Computed values

formula	symmetry	case	theory	calculated smallest direct gap [eV]
monoclinic BiSrO₃	-	+1.5% biaxial strain parallel to (001)	HSE06@PBE	1.835
PbBaO₃	Pm-3m	in the unit cell of BaMoO₃	HSE06 hybrid DFT	2.475